We ran r2SCAN+rVV10 on SbF5 (C2/c) and found that its density is 4.49 g/cm³, its energy above competing phases is -284 meV/atom and its cohesive energy is 3.64 eV/atom.
We ran DFT-r2SCAN on Ta4Sb (P4/nmm) and found that its theoretical band gap is 0.00 eV.
When Cr3Ru2InGe (P4/nmm) is calculated with DFT-r2SCAN, the energy of formation is 0.00 eV per atom.
When TaW2N3 (#152) is calculated with a learned potential, on slabs that it relaxed and DFT didn't, the mean surface energy of the equilibrium shape, from slabs that a learned potential relaxed and DFT didn't is 2.61 J/m², the share of the equilibrium shape on its main form of face, from slabs that a learned potential relaxed and DFT didn't is 30 %, the flatness of the equilibrium shape, from slabs that a learned potential relaxed and DFT didn't is 1, the elongation of the equilibrium shape, from slabs that a learned potential relaxed and DFT didn't is 1 and the sphericity of the equilibrium shape, from slabs that a learned potential relaxed and DFT didn't is 0.95.